{"compound": "dried amorphous SiO2, with strained, exposed Si and 1.4 free OH per nm²", "system": "C atom (bonded to H, C and N; one of 2 alike) of intact adsorbed 1,3-dimethylimidazol-2-ylidene, coverage 0.69 per nm²", "method": "r²SCAN+rVV10", "remark": "one small patch, and a learned potential made the glass; the surface is metastable, as it has a lower form", "d(C–H) [Å]": 1.08, "carbon–carbon bond length [Å]": 1.36, "d(C–N) [Å]": 1.37, "perpendicular height above the outermost heavy atom of the adsorbate-free substrate [Å]": 2.2}